Calculated properties

Formula & Symmetry & Case & Theory & Theoretical Eg [eV] & experiment \\
\hline
10H-SiC & P3m1, No. 156 & - & PBE0@PBE & 3.58 & SiC (phase not stated): band gap 3.2 eV \\
ZnGeN2 & P21/c, No. 14 & +2% strain applied along the [100] axis & GGA-PBEsol & 1.42 & unstrained ZnGeN2 (Pna21): band gap 3.4 eV (photoluminescence) \\